[r2SCAN+rVV10] NiAl(110) (clean surface), surface Ni atom (bonded to 6 Al and 4 Ni, and to Zr of the adsorbate; 0.2 Å below the adsorbate-free surface's top heavy atom) beside intact adsorbed ZrCl4, adsorbate coverage of 1.08 per nm²: smallest bond length d(Ni–Al) = 2.42 Å, largest bonded Ni–Al distance = 2.52 Å, shortest Ni–Ni bond = 2.77 Å, max. Ni-Ni bond distance = 2.87 Å, length of the Ni-Zr bond to the adsorbed species = 2.38 Å